DFT results

Calculations on the Sr-Pd-Zn compound Sr₄Pd₅Zn₃ (space group P-6m2, no. 187) with r2SCAN yield a nearest-neighbour Pd–Pd distance of 2.54 Å, a first-neighbor distance r(Pd–Zn) of 2.54 Å and a first-neighbor distance r(Sr–Pd) of 3.27 Å.

With r2SCAN, we obtain for the Ag-In compound Ag₅In₂ (space group Cccm, no. 66) a nearest-neighbour Ag–Ag distance of 2.86 Å and a first-neighbor distance r(Ag–In) of 2.87 Å.

With r2SCAN+U, we obtain for TlNiC₂O₆ (space group R-3, no. 148) a first-neighbor distance r(C–O) of 1.29 Å, a first-neighbor distance r(Ni–O) of 2.06 Å and a first-neighbor distance r(Tl–O) of 2.51 Å.

Calculations on K₃Ac₂ScS₆ (potassium actinium scandium sulfide) (space group C2/m, no. 12) with r2SCAN+rVV10 yield a first-neighbor distance r(Sc–S) of 2.67 Å, a first-neighbor distance r(Ac–S) of 2.97 Å and a first-neighbor distance r(K–S) of 3.15 Å.

With r2SCAN+rVV10, we obtain for KCdUTe₃ (potassium cadmium uranium telluride) (space group P2₁/m, no. 11) a first-neighbor distance r(Cd–Te) of 2.79 Å, a first-neighbor distance r(U–Te) of 3.14 Å and a first-neighbor distance r(K–Te) of 3.49 Å.

Calculations on Na₃Ca₂WO₆ (sodium calcium tungsten oxide) (space group C2/m, no. 12) with r2SCAN+U yield a first-neighbor distance r(W–O) of 1.93 Å, a first-neighbor distance r(Ca–O) of 2.31 Å and a first-neighbor distance r(Na–O) of 2.36 Å.

Calculations on the Nb-Co-Ga compound NbCoGa (space group R3m, no. 160) with r2SCAN yield a first-neighbor distance r(Nb–Co) of 2.40 Å and a first-neighbor distance r(Co–Ga) of 2.42 Å.

With r2SCAN, we obtain for the La-Ag-In compound La₅Ag₂In (space group I4/mcm, no. 140) a nearest-neighbour Ag–Ag distance of 3.11 Å, a first-neighbor distance r(La–Ag) of 3.22 Å and a first-neighbor distance r(La–In) of 3.44 Å.

Calculations on ScPt₅B (scandium platinum boride) (space group P4/mmm, no. 123) with r2SCAN yield a first-neighbor distance r(Pt–B) of 2.35 Å and a first-neighbor distance r(Sc–Pt) of 2.72 Å.

With r2SCAN+rVV10, we obtain for Cs₃NaBe₂Cl₈ (cesium sodium beryllium chloride) (space group P-3m1, no. 164) a first-neighbor distance r(Be–Cl) of 1.97 Å, a first-neighbor distance r(Na–Cl) of 2.74 Å and a first-neighbor distance r(Cs–Cl) of 3.36 Å.

With r2SCAN, we obtain for the Ca-Y compound Ca₃Y₅ (space group P4/mmm, no. 123) a nearest-neighbour Y–Y distance of 3.53 Å and a nearest-neighbour Ca–Ca distance of 3.73 Å.

Calculations on SrCoPdGe₂ (strontium cobalt palladium germanide) (space group I-4m2, no. 119) with r2SCAN yield a first-neighbor distance r(Co–Ge) of 2.45 Å, a first-neighbor distance r(Pd–Ge) of 2.45 Å and a first-neighbor distance r(Sr–Ge) of 3.32 Å.

Calculations on TlH₃S₂ (space group P-1, no. 2) with r2SCAN+rVV10 yield a first-neighbor distance r(H–S) of 1.35 Å and a first-neighbor distance r(Tl–S) of 2.95 Å.

With r2SCAN, we obtain for the Co-Ni compound Co₂Ni (space group Pnma, no. 62) a nearest-neighbour Co–Co distance of 2.45 Å and a nearest-neighbour Ni–Ni distance of 2.45 Å.

Calculations on the Ca-Ir-Pd compound Ca₈Ir₂Pd (space group Cm, no. 8) with r2SCAN yield a first-neighbor distance r(Ca–Ir) of 2.84 Å and a first-neighbor distance r(Ca–Pd) of 3.06 Å.

With r2SCAN, we obtain for the Sc-Hg-Cd compound Sc₃Hg₄Cd (space group R-3m, no. 166) a first-neighbor distance r(Sc–Hg) of 2.94 Å and a first-neighbor distance r(Hg–Cd) of 3.04 Å.